Cd4HgSe2Te3 (space group R3m, #160) | SevenNet-0 (machine-learned potential) | compression modulus: 36 GPa
HfGe3Zr4N2 (space group Fmmm, #69) | MACE-MPA-0 (machine-learned potential) (remark: doubtful: it relaxed to a cell whose proportions differ from the given one's by over 8%) | lowest optical phonon frequency at Γ (imaginary shown as negative): -99.57 1/cm
PtPdCa2N2 (space group Pmmm, #47) | DFT-LDA | average DOS within approximately ±0.2 eV of the Fermi level: 0.358 states/eV per atom
VCa2O3 (space group Immm, #71), +1.6% uniaxial strain along [010] | PET-OMat-S (machine-learned potential) | ω_max(Γ) of the simulation cell: 468.3 1/cm | strain energy: 1.997 meV per atom | uniaxial stress (+ tensile, − compressive): 3.043 GPa
TaCu (space group P4/nmm) | GGA-PBEsol | average DOS within approximately ±0.2 eV of the Fermi level: 0.905 states/eV per atom | average Fermi velocity: 3.159 10⁵ m/s
YScAlN3 (space group P3m1), -1% uniaxial strain along [0001] | GGA-PBEsol | strain energy: 1.413 meV per atom | uniaxial stress (+ tensile, − compressive): -3.889 GPa
Ti3S2Se4 (space group P-3m1, #164) | HSE06+D3(BJ) | lowest optical phonon frequency at Γ (imaginary shown as negative): 34.54 1/cm
LiCaAs (space group P63/mmc) | WC | mean atomic volume: 20 Å3/atom
Be3HgS2Se2 (space group Pmm2, #25), -0.8% biaxial strain in the (001) plane | GGA-PBEsol | calculated Eg: 1.4 eV
AlCuNiHf (space group F-43m, #216) | GGA-PBEsol | c44: 72.19 GPa | Poisson's ratio from the Hill-averaged bulk and shear moduli: 0.346 | polycrystalline P-wave velocity: 4.923 km s⁻¹ | transverse sound velocity vt of the polycrystalline aggregate: 2.387 km s⁻¹ | elastic-constant Debye temperature TD: 331.2 K
Cs2K2Mg4SbP3 (space group I4mm) | r²SCANh | calculated Eg: 2.1 eV
MoW2Nb3 (space group P2/m, #10), +2.25% uniaxial strain along [001] | HSE | calculated Eg: 0.0 eV